Simulation summary

According to PBEsol, zirconium nitride [P6<sub>3</sub>/mmc] (uniaxial [0001] strain of -1%) (remark: without LO-TO splitting) has a highest zone-center phonon of 659 cm-1. At the PET-OMat-S (machine-learned potential) level, Ti<sub>2</sub>PtPdSi<sub>2</sub> [Pmn2<sub>1</sub>] shows a volume of 15 Å³/atom.